DFT (r2SCAN) gives InAl5N5As (Cm) an electronic DOS in a window of about ±0.4 eV centered on the Fermi energy of 0.034 states/eV per atom.

hybrid DFT (HSE06) gives IrRh5Co8 (C2) an electronic DOS in a window of about ±0.4 eV centered on the Fermi energy of 0.449 states/eV per atom, a near-EF spin polarization of -38.48 % and a maximum spin magnetic moment on a single atom of 2.293 μ_B.

mBEEF predicts that Ti2PdPt (C2/m) has an electronic DOS in a window of about ±0.4 eV centered on the Fermi energy of 0.946 states/eV per atom.

r2SCAN+SOC predicts that AlSb2Ti5 (C2/c, no. 15) has an electronic DOS in a window of about ±0.4 eV centered on the Fermi energy of 0.842 states/eV per atom.

hybrid DFT (HSE06) gives InIr4Sb3Sr2 (C222, no. 21) an electronic DOS in a window of about ±0.4 eV centered on the Fermi energy of 0.400 states/eV per atom.

HSE03 predicts that a neutral gold-on-titanium antisite defect (Au_Ti) in Au3Pd4Ti (I4/mmm, no. 139) (supercell size: 32 atoms) has an electronic DOS in a window of about ±0.4 eV centered on the Fermi energy of 0.364 states/eV per atom.

DFT (r2SCAN) gives a neutral S vacancy (site 2 of 5) in W2Sn2S7Se (Cm) (36-atom cell) an electronic DOS in a window of about ±0.4 eV centered on the Fermi energy of 0.278 states/eV per atom.

DFT-LDA predicts that PtV3Zr2 (P63/mmc, no. 194) has an electronic DOS in a window of about ±0.4 eV centered on the Fermi energy of 1.056 states/eV per atom.

r2SCAN-L gives Cr8V (I4/mmm, no. 139) an electronic DOS in a window of about ±0.4 eV centered on the Fermi energy of 0.657 states/eV per atom.

DFT (r2SCAN) predicts that a zinc-for-gold substitution (Zn_Au) (next to 1 Au, 4 Bi, 4 Cu and 1 Sn) in Au2BiCu2Sn (I4mm, no. 107) (1-in-10 replacement) has an electronic DOS in a window of about ±0.4 eV centered on the Fermi energy of 0.337 states/eV per atom.

DFT (PBEsol) gives CuGa4Al (I4/mcm) an electronic DOS in a window of about ±0.4 eV centered on the Fermi energy of 0.312 states/eV per atom.

r2SCAN+SOC gives a zinc-for-aluminum substitution (Zn_Al) in AlMo (Fd-3m, no. 227) (1-in-16 replacement) an electronic DOS in a window of about ±0.4 eV centered on the Fermi energy of 0.370 states/eV per atom.

vdW-DF3-opt1 predicts that a tellurium-for-boron substitution (Te_B) in AlB2-type hafnium diboride (1-in-16 replacement) has an electronic DOS in a window of about ±0.4 eV centered on the Fermi energy of 0.272 states/eV per atom.

DFT (r2SCAN) predicts that AuMn2S4 (Fd-3m, no. 227) has an electronic DOS in a window of about ±0.4 eV centered on the Fermi energy of 0.534 states/eV per atom, a near-EF spin polarization of 18.97 % and a maximum spin magnetic moment on a single atom of 3.290 μ_B.

hybrid DFT (HSE06) gives Nb3Rh (Fm-3m, no. 225) an electronic DOS in a window of about ±0.4 eV centered on the Fermi energy of 0.543 states/eV per atom.

DFT (r2SCAN) gives a zirconium-for-iridium substitution (Zr_Ir) in IrSn2 (Fm-3m, no. 225) (1-in-8 replacement) an electronic DOS in a window of about ±0.4 eV centered on the Fermi energy of 0.414 states/eV per atom.

DFT-LDA predicts that Ca2CuN2 (I4/mmm, no. 139) has an electronic DOS in a window of about ±0.4 eV centered on the Fermi energy of 0.603 states/eV per atom.

DFT (r2SCAN) gives ordered Sn0.25Ge0.75 (P3m1, no. 156) an electronic DOS in a window of about ±0.4 eV centered on the Fermi energy of 0.164 states/eV per atom.

AM05 gives a tungsten-for-vanadium substitution (W_V) in gamma-vanadium dihydride (1-in-16 replacement) an electronic DOS in a window of about ±0.4 eV centered on the Fermi energy of 0.509 states/eV per atom.

DFT (r2SCAN) predicts that a rhenium-for-niobium substitution (Re_Nb) in WC-type niobium(III) nitride (1-in-18 replacement) has an electronic DOS in a window of about ±0.4 eV centered on the Fermi energy of 0.123 states/eV per atom.

DFT (PBEsol) gives a carbon-for-oxygen substitution (C_O) (next to 2 Cu) in distrontium copper trioxide (Immm, no. 71) (dopant: C, 16.7%) an electronic DOS in a window of about ±0.4 eV centered on the Fermi energy of 0.381 states/eV per atom.

hybrid DFT (HSE06) gives a zirconium-for-tantalum substitution (Zr_Ta) (8-fold site) in NbTa2W4 (Cm, no. 8) (1-in-8 replacement) an electronic DOS in a window of about ±0.4 eV centered on the Fermi energy of 0.594 states/eV per atom.

rSCAN gives Nb4RhTi4 (I4/mmm, no. 139) an electronic DOS in a window of about ±0.4 eV centered on the Fermi energy of 1.292 states/eV per atom.

DFT (PBEsol) gives NbWAlC (P-3m1) an electronic DOS in a window of about ±0.4 eV centered on the Fermi energy of 0.418 states/eV per atom.